First-principles data

r²SCAN gives an O atom (bonded to 2 In, 1 Ga and 1 Zn; 3.38 Å from the defect) at an O vacancy (charge 0; the missing O was bonded to 3 In; nearest metals In at 1.7 Å, In at 2.1 Å, In at 2.4 Å, Ga at 2.9 Å and Ga at 3.5 Å) in amorphous InGaZnO4 cooled from the melt at 3 K/ps (remark: such values missed their lab check; a learned potential made the glass) a ¹⁷O quadrupole coupling constant (C_Q) of -1.82 MHz and a η (EFG) of 0.72.